DFT results

Calculations on La2Pt5Bi in P-3m1 with r²SCAN yield a density of 13.34 g/cm³, an energy above competing phases of 145 meV/atom, a cohesive energy of 5.68 eV/atom and a states at Fermi level of 0.49 per eV per atom.
Calculations on Ti3C2 MXene in P63/mmc with r²SCAN yield a density of 4.53 g/cm³, an energy above competing phases of 89 meV/atom, a cohesive energy of 6.67 eV/atom and a states at Fermi level of 0.27 per eV per atom.
With r²SCAN+rVV10, we obtain for CuNiFeKrS4 in P1 a density of 4.10 g/cm³, an energy above competing phases of 114 meV/atom, a cohesive energy of 3.62 eV/atom and a states at Fermi level of 0.27 per eV per atom.
With r²SCAN, we obtain for NbBeB in P-6m2 a density of 6.20 g/cm³, an energy above competing phases of -71 meV/atom, a cohesive energy of 6.19 eV/atom and a states at Fermi level of 0.08 per eV per atom.
Calculations on Bi2InTe3 in C2/m with r²SCAN+rVV10 yield a density of 5.85 g/cm³, an energy above competing phases of 109 meV/atom and a cohesive energy of 2.73 eV/atom.
With r²SCAN+U+rVV10, we obtain for MnB2O4 in Pbcn a density of 3.33 g/cm³ and an energy above competing phases of 50 meV/atom.
Calculations on Ti2Ge in P-62m with r²SCAN yield a density of 5.74 g/cm³, a cohesive energy of 5.09 eV/atom and a states at Fermi level of 0.545 per eV per atom.
Calculations on Sc3Fe2RuGa9 in P4/mmm with r²SCAN yield a density of 6.88 g/cm³, an energy above competing phases of 31 meV/atom, a cohesive energy of 4.02 eV/atom and a states at Fermi level of 0.41 per eV per atom.
With r²SCAN, we obtain for Cu2PtRuO5 in P-1 a density of 8.28 g/cm³, an energy above competing phases of 40 meV/atom, a cohesive energy of 4.60 eV/atom and a states at Fermi level of 0.11 per eV per atom.
Calculations on PbSnTe2 in P4/mmm with r²SCAN+rVV10 yield a density of 7.31 g/cm³, an energy above competing phases of 8 meV/atom and a cohesive energy of 3.27 eV/atom.
Calculations on InVMo2Se6 in P3m1 with r²SCAN yield a density of 6.21 g/cm³, an energy above competing phases of 99 meV/atom, a cohesive energy of 4.05 eV/atom and a states at Fermi level of 0.20 per eV per atom.
Calculations on Ru2P3 in C2/m with r²SCAN+rVV10 yield a density of 6.81 g/cm³, a cohesive energy of 5.36 eV/atom and a states at Fermi level of 0.289 per eV per atom.
With r²SCAN, we obtain for Na3AuHf2O6 in Cm (nonmagnetic calculation) a density of 7.40 g/cm³ and a cohesive energy of 5.52 eV/atom.
With r²SCAN, we obtain for Hf2SiO6 in P2/c a density of 7.53 g/cm³, an energy above competing phases of 33 meV/atom and a cohesive energy of 7.36 eV/atom.
Calculations on Ti3NbP5 in P-3m1 with r²SCAN+rVV10 yield a density of 4.63 g/cm³, an energy above competing phases of 47 meV/atom, a cohesive energy of 5.47 eV/atom and a states at Fermi level of 0.37 per eV per atom.
Calculations on Na3In2 in I213 with r²SCAN yield a density of 2.99 g/cm³, an energy above competing phases of 132 meV/atom, a cohesive energy of 1.68 eV/atom and a states at Fermi level of 0.38 per eV per atom.
Calculations on Sc2Co3Ni5 in R3m with r²SCAN yield a density of 7.40 g/cm³, an energy above competing phases of 66 meV/atom, a cohesive energy of 4.79 eV/atom and a states at Fermi level of 0.69 per eV per atom.
Calculations on Ac4NiMn3O12 in P4/mnc with r²SCAN+U yield a density of 8.89 g/cm³, an energy above competing phases of 1 meV/atom and a states at Fermi level of 0.07 per eV per atom.
Calculations on Sr2Mg3O5 in C2/m with r²SCAN yield a density of 4.32 g/cm³, an energy above competing phases of 74 meV/atom and a cohesive energy of 5.19 eV/atom.
Calculations on LiAl2SiB6O13(OH)3 in Cm with r²SCAN yield a density of 3.46 g/cm³, an energy above competing phases of 100 meV/atom and a cohesive energy of 5.98 eV/atom.
With r²SCAN, we obtain for CoPd2O2 in P-3m1 a density of 8.85 g/cm³, a cohesive energy of 4.42 eV/atom and a states at Fermi level of 0.366 per eV per atom.
With r²SCAN+rVV10, we obtain for CdI2-type hafnium diselenide a density of 7.38 g/cm³ and a cohesive energy of 5.58 eV/atom. Experimentally, it has a density of 7.46 g/cm³.
Calculations on spinel nickel germanate with r²SCAN yield a density of 6.07 g/cm³, an energy above competing phases of -47 meV/atom and a cohesive energy of 5.01 eV/atom.
Calculations on Sc2FeCo in I4/mmm with r²SCAN yield a density of 5.28 g/cm³, an energy above competing phases of 156 meV/atom, a cohesive energy of 4.43 eV/atom and a states at Fermi level of 0.80 per eV per atom.